Calculated properties

Mg₂Sn₃Se₈ (magnesium tin selenide) (No. 212); r2SCAN+rVV10; calculated density 5.01 g/cc; decomposition energy ΔEd (compound minus competing phases) 123 meV per atom; cohesive energy of the solid 3.36 eV/atom
LiMgAu (F-43m); DFT-r2SCAN; calculated density 6.16 g/cc; decomposition energy ΔEd (compound minus competing phases) 133 meV per atom; cohesive energy of the solid 2.62 eV/atom; DOS at the Fermi level 0.31 per eV per atom
RbBaBiF₆ (rubidium barium bismuth fluoride) (No. 174); r2SCAN+U; calculated density 6.14 g/cc; decomposition energy ΔEd (compound minus competing phases) 19 meV per atom
NaPd₃P₆ (sodium palladium phosphide) (No. 15); DFT-PBEsol; calculated density 5.25 g/cc
3C-GeC; DFT-r2SCAN; calculated density 5.90 g/cc; cohesive energy of the solid 5.38 eV/atom
Zr₂SrCN₂ (No. 164); DFT-r2SCAN; calculated density 6.10 g/cc; decomposition energy ΔEd (compound minus competing phases) 28 meV per atom; cohesive energy of the solid 6.42 eV/atom; DOS at the Fermi level 0.07 per eV per atom
Sb₂O₃ (No. 227); DFT-r2SCAN; calculated density 5.37 g/cc; decomposition energy ΔEd (compound minus competing phases) -57 meV per atom; cohesive energy of the solid 4.13 eV/atom; vs observed: density 5.6 g/cm³ (senarmontite, specific gravity of mineral); Sb2O3 (phase not stated): cohesive energy 4.0547 eV per atom (0 K)
TaSrK₂O₄F (No. 63); DFT-r2SCAN; calculated density 4.14 g/cc; cohesive energy of the solid 5.57 eV/atom
Sc₅Ti₃N₈ (scandium titanium nitride) (No. 166); DFT-r2SCAN; calculated density 4.73 g/cc; decomposition energy ΔEd (compound minus competing phases) 4 meV per atom; cohesive energy of the solid 6.62 eV/atom; DOS at the Fermi level 0.27 per eV per atom
Zr₄Bi₄BaRb₅CsO₁₈ (No. 10); DFT-r2SCAN; calculated density 6.11 g/cc; decomposition energy ΔEd (compound minus competing phases) 40 meV per atom; cohesive energy of the solid 5.10 eV/atom
KGa₂Mo₆N₉ (potassium gallium molybdenum nitride) (No. 188); DFT-r2SCAN; calculated density 6.74 g/cc; cohesive energy of the solid 5.14 eV/atom; DOS at the Fermi level 0.11 per eV per atom
Zr₂Sc₂KC₃Cl₂ (No. 166); r2SCAN+rVV10; calculated density 4.31 g/cc; decomposition energy ΔEd (compound minus competing phases) 55 meV per atom; cohesive energy of the solid 6.10 eV/atom; DOS at the Fermi level 0.15 per eV per atom
RuHg₁₀PbSe₄S₈ (No. 1); r2SCAN+rVV10; calculated density 8.44 g/cc; decomposition energy ΔEd (compound minus competing phases) 127 meV per atom; cohesive energy of the solid 2.40 eV/atom
Er₂₀Ru₅RhPt₅₄ intermetallic (No. 79); DFT-r2SCAN; calculated density 17.96 g/cc; decomposition energy ΔEd (compound minus competing phases) 48 meV per atom; DOS at the Fermi level 0.60 per eV per atom
Ba₅Hf₁₂N₁₈ (barium hafnium nitride) (No. 162); DFT-r2SCAN; calculated density 10.10 g/cc; decomposition energy ΔEd (compound minus competing phases) 21 meV per atom; cohesive energy of the solid 6.63 eV/atom; DOS at the Fermi level 0.11 per eV per atom
Al₂Ru₂NdCaB (No. 107); DFT-r2SCAN; calculated density 5.49 g/cc; decomposition energy ΔEd (compound minus competing phases) 46 meV per atom; DOS at the Fermi level 0.34 per eV per atom
CsTi3O6 (Immm); r2SCAN+rVV10; calculated density 4.26 g/cc; decomposition energy ΔEd (compound minus competing phases) 3 meV per atom; cohesive energy of the solid 6.44 eV/atom
Hf₂La₂O₅S₂ (No. 139); DFT-r2SCAN; calculated density 6.62 g/cc; decomposition energy ΔEd (compound minus competing phases) -11 meV per atom; cohesive energy of the solid 7.15 eV/atom
L12 Ir₃Hf; DFT-r2SCAN; calculated density 20.52 g/cc; decomposition energy ΔEd (compound minus competing phases) -132 meV per atom; cohesive energy of the solid 7.80 eV/atom; DOS at the Fermi level 0.65 per eV per atom
anti-ThCr2Si2-type BiLa₂O₂; DFT-r2SCAN; calculated density 7.28 g/cc; decomposition energy ΔEd (compound minus competing phases) -101 meV per atom; cohesive energy of the solid 6.09 eV/atom; DOS at the Fermi level 0.15 per eV per atom
CaCu2ZrO4 (P2/c); DFT-r2SCAN; calculated density 4.65 g/cc; decomposition energy ΔEd (compound minus competing phases) 43 meV per atom; cohesive energy of the solid 5.75 eV/atom
Tl₃InSn₃O₁₂ (thallium indium tin oxide) (No. 2); DFT-r2SCAN; calculated density 8.69 g/cc; decomposition energy ΔEd (compound minus competing phases) 50 meV per atom; cohesive energy of the solid 4.15 eV/atom
Zr3GaC2Bi (P3m1); DFT-r2SCAN; calculated density 7.70 g/cc; cohesive energy of the solid 6.06 eV/atom; DOS at the Fermi level 0.262 per eV per atom
CrBaKO₃I (No. 129); r2SCAN+rVV10; calculated density 4.98 g/cc; decomposition energy ΔEd (compound minus competing phases) 302 meV per atom; cohesive energy of the solid 4.56 eV/atom; DOS at the Fermi level 0.41 per eV per atom